Computed values

PBEsol+DMFT gives orthorhombic Pd2Fe3Rh2Ir (Fmmm) a computed energy gap of 0.00 eV.